formula, space group, method, result
ZrGaSbO6, "P42nm, #102", r²SCAN, mean Bader basin volume (Ga) 7.2 Å³; mean Bader basin volume (Zr) 9.9 Å³; mean Bader basin volume (Sb) 8.9 Å³; mean Bader basin volume (O) 12.9 Å³
C18H12Cl3OP, "P-1, #2", r²SCAN+rVV10, mean Bader basin volume (C) 11.3 Å³; mean Bader basin volume (H) 6.2 Å³; mean Bader basin volume (P) 5.0 Å³; mean Bader basin volume (O) 18.8 Å³; mean Bader basin volume (Cl) 30.5 Å³
NiRh2Cu6, P-1, r²SCAN, mean Bader basin volume (Ni) 11.3 Å³; mean Bader basin volume (Rh) 14.9 Å³; mean Bader basin volume (Cu) 11.1 Å³
Rh2La2Ca3, "C2/m, #12", r²SCAN, mean Bader basin volume (Ca) 20.9 Å³; mean Bader basin volume (La) 34.5 Å³; mean Bader basin volume (Rh) 40.6 Å³
C5H11N2O5P, P-1, r²SCAN+rVV10, mean Bader basin volume (C) 9.7 Å³; mean Bader basin volume (H) 3.5 Å³; mean Bader basin volume (P) 2.9 Å³; mean Bader basin volume (O) 18.0 Å³; mean Bader basin volume (N) 15.7 Å³
CaFe2O2(PO4)2, Fddd, r²SCAN+U, mean Bader basin volume (Ca) 12.0 Å³; mean Bader basin volume (Fe) 7.2 Å³; mean Bader basin volume (P) 2.7 Å³; mean Bader basin volume (O) 13.1 Å³
La4N2Te3, C2/c, r²SCAN+rVV10, mean Bader basin volume (La) 22.7 Å³; mean Bader basin volume (N) 17.5 Å³; mean Bader basin volume (Te) 44.2 Å³
Ni5CoFe2, "Pbam, #55", r²SCAN, mean Bader basin volume (Fe) 10.2 Å³; mean Bader basin volume (Co) 10.9 Å³; mean Bader basin volume (Ni) 11.1 Å³
IrPd3Al4, R3, r²SCAN, mean Bader basin volume (Ir) 27.6 Å³; mean Bader basin volume (Pd) 21.1 Å³; mean Bader basin volume (Al) 5.9 Å³
In3Hf, "I4/mmm, #139", r²SCAN, mean Bader basin volume (Hf) 18.0 Å³; mean Bader basin volume (In) 23.4 Å³
Bi2Fe, "I4/mcm, #140", r²SCAN, mean Bader basin volume (Fe) 15.2 Å³; mean Bader basin volume (Bi) 28.2 Å³
Co3SmP2, "Pmmn, #59", r²SCAN, mean Bader basin volume (Sm) 15.8 Å³; mean Bader basin volume (Co) 11.3 Å³; mean Bader basin volume (P) 15.2 Å³